Simulation summary

NaTl3In2Br6 (C2/m, no. 12) by r2SCAN+rVV10 -> thallium 6s occupation number per atom 1.9, occupied Tl 6s band center relative to the valence band maximum -4.35 eV, thallium 6p occupation number per atom 0.8, indium 5s occupation number per atom 1.9, occupied In 5s band center relative to the valence band maximum -2.52 eV, indium 5p occupation number per atom 0.9